| formula | symmetry | case | theory | work function [eV] |
|---|---|---|---|---|
| cubic Cr4AlTe8 (chromium aluminum telluride) | F-43m | (001) slab, 11.1 Å film | PBEsol | 4.8 |
| TaNiB | Cmcm | (001) surface, 9.1 Å film | r2SCAN+rVV10 | 4.5 |
| L12 TaRh3 | - | (111) slab, 6.7 Å film | optPBE-vdW | 5.2 |
| TiPdNiAl | F-43m | (110) surface, 6.4 Å film | HSE06 | 4.2 |